| crystal | symmetry | case | method | remark | result |
|---|---|---|---|---|---|
| Ag$_{2}$Cu$_{2}$TeO$_{6}$ | C2/m | at 600 K | DFT-r2SCAN | - | phonon frequency below which 50% of the heat is carried 76 1/cm; phonon frequency below which 90% of the heat is carried 225 1/cm |
| zinc aluminum chromium oxide Zn$_{2}$Al$_{3}$CrO$_{8}$ | R$\bar{3}$m | at 300 K | r2SCAN+U | - | phonon frequency below which 50% of the heat is carried 92 1/cm; phonon frequency below which 90% of the heat is carried 270 1/cm |
| silver hexafluorosilicate (Ag$_{2}$SiF$_{6}$) | C2/m | - | DFT-r2SCAN | - | gravimetric heat capacity at constant volume (298 K) 0.501 J g⁻¹ K⁻¹ |
| cobalt(II) iodate (Co(IO$_{3}$)$_{2}$) | P2$_{1}$ | at 300 K | DFT-r2SCAN | - | cubic anharmonic force as a percentage of the harmonic force at classical thermal displacements 17; 100 × τ$_{4ph}$⁻¹/τ$_{total}$⁻¹ for heat-carrying modes 9; 100 × κ$_{C}$/(κ$_{P}$ + κ$_{C}$) 13 |
| strontium yttrium copper telluride (SrYCuTe3) | Cmcm | conduction electrons | HSE06 + spin-orbit coupling | - | Seebeck coefficient (1e+18 cm⁻³ doping, 600 K) -510 uV/K; Seebeck coefficient (1e+19 cm⁻³ doping, 600 K) -314 uV/K; Seebeck coefficient (1e+20 cm⁻³ doping, 600 K) -136 uV/K |
| copper nickel iron fluoride CuNiFeF$_{6}$ | P4$_{2}$nm | - | r2SCAN+U | - | lattice vibrational free energy at 50 K 48 meV atom⁻¹; lattice vibrational free energy at 100 K 47 meV atom⁻¹; lattice vibrational free energy at 200 K 35 meV atom⁻¹; lattice vibrational free energy at 298 K 14 meV atom⁻¹; lattice vibrational free energy at 600 K -89 meV atom⁻¹; lattice vibrational free energy at 1000 K -284 meV atom⁻¹ |
| Cd4ZnS5 | R3m | holes | r2SCAN + spin-orbit coupling | - | Seebeck coefficient (1e+18 cm⁻³ doping, 600 K) 663 uV/K; Seebeck coefficient (1e+19 cm⁻³ doping, 600 K) 466 uV/K; Seebeck coefficient (1e+20 cm⁻³ doping, 600 K) 275 uV/K; Seebeck coefficient (1e+21 cm⁻³ doping, 600 K) 122 uV/K |
| RbScS2 | R-3m | - | DFT-r2SCAN | - | Rb c-axis RMS displacement at 298 K 0.109 angstrom; root-mean-square displacement of rubidium perpendicular to the c axis at 298 K 0.124 angstrom; Sc c-axis RMS displacement at 298 K 0.091 angstrom; root-mean-square displacement of scandium perpendicular to the c axis at 298 K 0.087 angstrom; S c-axis RMS displacement at 298 K 0.089 angstrom; root-mean-square displacement of sulfur perpendicular to the c axis at 298 K 0.089 angstrom |
| holmium oxysulfide (Ho$_{2}$O$_{2}$S) | P$\bar{3}$m1 | - | DFT-r2SCAN | - | Ho RMS displacement per axis at 298 K 0.062 angstrom; O RMS displacement per axis at 298 K 0.072 angstrom; S RMS displacement per axis at 298 K 0.072 angstrom |
| cesium lanthanum sulfide CsLaS$_{2}$ | R$\bar{3}$m | - | r2SCAN+rVV10 and r2SCAN | - | Fröhlich α (electrons) 2.26; electron polaron stabilization energy 75 meV; electron polaron mass 0.93 mₑ; average energy of the polar longitudinal-optic modes 32 meV |
| ordered Cd$_{0.2}$Zn$_{0.8}$Te$_{0.8}$S$_{0.2}$ | Imm2 | - | r2SCAN and r2SCAN+rVV10 | signs depend on the cell's orientation | clamped-ion electro-optic coefficient r$_{13}$ 3.28 pm/V; clamped-ion electro-optic coefficient r$_{51}$ 3.28 pm/V; clamped-ion electro-optic coefficient r$_{42}$ -3.04 pm/V; clamped-ion electro-optic coefficient r$_{23}$ -3.10 pm/V; clamped-ion electro-optic coefficient r$_{33}$ 0.00 pm/V |
| aluminum phosphate (AlPO$_{4}$) | I$\bar{4}$ | - | DFT-r2SCAN | - | gravimetric heat capacity at constant volume (298 K) 0.737 J g⁻¹ K⁻¹ |
| gadolinium rhodium carbide GdRh$_{3}$C | Pm$\bar{3}$m | - | DFT-r2SCAN | - | scattering efficiency of the strongest Raman line 0 ×10⁻⁹ per cm per sr; Raman scattering efficiency dS/dΩ summed over all modes 0 ×10⁻⁹ per cm per sr |
| BaAg$_{2}$GeSe$_{2}$S$_{2}$ | C2 | - | r2SCAN+rVV10 | has imaginary modes | maximum imaginary frequency in the phonon spectrum (given as negative) -17 1/cm; phonon cutoff frequency 402 1/cm; maximum longitudinal phonon frequency at the Gamma point 402 1/cm |
| indium aluminum arsenide In$_{2}$AlAs$_{3}$ | I$\bar{4}$m2 | at 300 K | r2SCAN+rVV10 | - | intragrain lattice thermal conductivity along a for a grain size of 100 nm 7.5 W/m-K; b-axis lattice thermal conductivity of a single 100 nm grain 7.5 W/m-K; lattice thermal conductivity κ$_{L}$ of an individual 100 nm crystallite along the c axis 3.9 W/m-K |
| MgSnTeO6 | P-31c | - | DFT-r2SCAN | - | Mg c-axis RMS displacement at 298 K 0.082 angstrom; root-mean-square displacement of magnesium perpendicular to the c axis at 298 K 0.083 angstrom; Sn c-axis RMS displacement at 298 K 0.080 angstrom; root-mean-square displacement of tin perpendicular to the c axis at 298 K 0.056 angstrom; Te c-axis RMS displacement at 298 K 0.063 angstrom; root-mean-square displacement of tellurium perpendicular to the c axis at 298 K 0.053 angstrom |